Calculated properties

When diffusion of the As interstitial or interstitialcy along the Σ5 (210)[001] symmetric tilt grain boundary in diamond-cubic Si (net charge 0 e) is calculated with PBEsol (remark: not checked against measurements; a filled level lies in the conduction band, so the defect's own charge may not be the cell's), the ΔEm ([001]) is 0.48 eV, the lowest-direction migration energy relative to bulk is 0.24 eV and the migration barrier in the easiest direction minus the bulk's, plus the segregation energy is -1.22 eV.
When Au diffusing interstitially in divanadium nitride (space group P3̄1m, trigonal) is calculated with r2SCAN (remark: not checked against measurements), the migration energy in the (001) plane is 2.50 eV, the 3D migration barrier is 3.25 eV and the dissolution energy of Au at the rate-limiting saddle point (reference: bulk gold) is 8.61 eV.
We ran optB86b-vdW on r2SCAN geometries on Ti migration by the vacancy mechanism in Ta2C (space group P-3m1) (on Ta's site, paired with a vacancy of Ta) (remark: not checked against measurements; activation energies built on it missed their lab check) and found that its migration energy in the (001) plane is 3.21 eV, its upper-bound activation energy for migration in three dimensions is 5.77 eV and its highest saddle-point energy for solute jumps, relative to the most stable solute–vacancy pair is 2.52 eV.
We ran optB86b-vdW on r2SCAN geometries on Rh diffusing by the vacancy mechanism in zirconium mononitride (space group Fm3̄m, cubic) (on the Zr sublattice, in a pair with one Zr vacancy) (remark: not checked against measurements; activation energies built on it missed their lab check) and found that its 3D migration barrier is 2.57 eV and its highest saddle-point energy for solute jumps, relative to the most stable solute–vacancy pair is 2.57 eV.
When diffusion of the interstitial H along the coincidence interface of tetragonal MoSi2(110) with Ru(0001) (surface cell ratio 7:19, misorientation 4.2°, Ru strain ε1 = 1.6%, ε2 = 1.3%) is calculated with PBEsol (remark: the same calculation in r2SCAN missed its lab check; an idealized interface), the ΔEm ([1̄11]) is 0.45 eV, the in-plane migration barrier perpendicular to [1̄11] is 0.45 eV, the lowest-direction migration energy relative to bulk is 0.03 eV and the migration barrier in the easiest direction minus the bulk's, plus the segregation energy is -0.91 eV.
When Au migration by the interstitial mechanism in rutile GeO2 (space group P42/mnm) (path: the lowest for long-range travel along one line, charge +3) is calculated with r2SCAN (remark: not checked against measurements), the diffusion energy barrier is 0.94 eV, the ΔVm (> 0 if the migration barrier rises under compression) is 2.9 Å3, the ∂Em/∂ε_biax in the (001) plane, tensile strain positive is -367 meV/% and the change in migration barrier per unit tensile strain, uniaxial stress along [100] is -97 meV/%.
We ran r2SCAN on Sc migration by the vacancy mechanism in Ni3Si (space group Pm-3m) (starting from Sc on Ni's site and a vacancy of Ni, whose lowest pair has Sc moved to Si's site) (remark: not checked against measurements; an upper bound; activation energies built on it missed their lab check) and found that its 3D migration barrier is 1.50 eV and its highest saddle-point energy for solute jumps, relative to the most stable solute–vacancy pair is 0.14 eV.
We ran RPBE on substitutional P–V_Al pair diffusion along the Σ3 (112)[11̄0] symmetric tilt grain boundary in CsCl-type RhAl (remark: not checked against measurements) and found that its ΔEm ([11̄0]) is 1.97 eV, its ΔEm ([111̄]) is 2.19 eV, its lowest-direction migration energy relative to bulk is -0.16 eV and its migration barrier in the easiest direction minus the bulk's, plus the segregation energy is -0.50 eV.